DFT results

At the r2SCAN+rVV10 level, AlCl₃ on the bare TaC(100) surface (coverage 0.78 per nm², intact) shows a min. d(Cl–Ta), adsorbate Cl to surface Ta of 2.67 Å, a min. d(Al–C), adsorbate Al to surface C of 1.96 Å and a largest-magnitude change in Al-Cl bond length on adsorption (signed) of 0.127 Å.